Simulation summary

We ran r²SCAN+rVV10 on K2NaEuCl6 (space group R-3m) and found that its theoretical energy gap is 0.44 eV. When CrNbS4 (space group P2/m) is calculated with HSE06, the theoretical energy gap is 0.00 eV.